DFT results

monoclinic Bi2Zr5 (C2/c) by r2SCAN → volume-normalised absorption cross-section of a small spherical particle in water over 400–700 nm 12 μm²/μm³, volume-normalised absorption cross-section of a small spherical particle in water over 700–1350 nm 4.7 μm²/μm³
Sc4Pd3Al (P4/mmm) by r2SCAN → shear modulus of elasticity 40.8 GPa, elastic modulus (E) 108 GPa, Poisson coefficient 0.33, ρ_calc 5.97 g cm⁻³, bulk modulus under hydrostatic loading 106 GPa, universal anisotropy index (5G_V/G_R + K_V/K_R − 6) 0.53
cubic Rh3V (Pm-3m) by r2SCAN → CIELAB lightness L* 91, CIE a* -3, b* value 2, C* value in CIELAB color space 4
monoclinic CrIn2Se6Zr2 (C2/m) by r2SCAN+rVV10 → shear modulus of elasticity 17.6 GPa, elastic modulus (E) 45.4 GPa, Poisson coefficient 0.29, ρ_calc 5.47 g cm⁻³, bulk modulus under hydrostatic loading 35.2 GPa, universal anisotropy index (5G_V/G_R + K_V/K_R − 6) 2.1
Ruddlesden-Popper Cd2Cl7Rb3 by r2SCAN+rVV10 → effective mass of electrons in the (001) plane 0.35 m_0, electron effective mass along c 1.6 m_0
orthorhombic AlNb6V (Cmmm) by r2SCAN → ε_2^inter(0.5 eV) 119, ε_2^inter(0.75 eV) 69, ε_2^inter(1 eV) 57, ε_2^inter(1.25 eV) 52, ε_2^inter(1.5 eV) 41, ε_2^inter(2 eV) 26
tetragonal Ag2GeMnTe4 (I-42m) by r2SCAN+rVV10 → germanium electric field gradient (V_zz) 0.71 ×10²¹ V/m², germanium electric field gradient (EFG) asymmetry parameter 0.14, absolute value of the nuclear quadrupole coupling constant of germanium 3.36 MHz, highest nuclear quadrupole resonance frequency of germanium 0.559 MHz, tellurium electric field gradient (V_zz) 48.4 ×10²¹ V/m², tellurium electric field gradient (EFG) asymmetry parameter 0.16
monoclinic AlTe2Y (Pm) by r2SCAN+rVV10 shifted to the HSE06 gap → n_∞ 4.93, electronic dielectric constant 24.4, refractive index at a wavelength of 589 nm 3.54, long-wavelength birefringence 2.769, Δn(589 nm) 1.748, lowest photon energy with direct absorption coefficient α_dir ≥ 1 μm⁻¹ 0.41 eV
hexagonal MoTe4V (P-6m2) by r2SCAN+rVV10 → V–Te nearest-neighbor distance 2.70 Å, Mo–Te nearest-neighbor distance 2.73 Å
rhombohedral HfNb2Ta2 (R-3m) by r2SCAN → unscreened plasma energy of the conduction electrons 5.29 eV, lowest principal unscreened plasma frequency 4.92 eV, lowest plasmon excitation energy 19.98 eV, −Re(ε)/Im(ε) at a wavelength of 633 nm 0.72, opaque-surface solar absorptance α_sol 32 %, T_lum (film thickness 10 nm) 38 %
La2Y3S4 (C2/m) by r2SCAN → width of the hyperbolic region 0.00 eV, average interband contribution to Im(ε) in the 800–2500 nm range 28
tetragonal Al5Cr2Hf (I4/mmm) by r2SCAN → D(E_F) 0.41 per eV per atom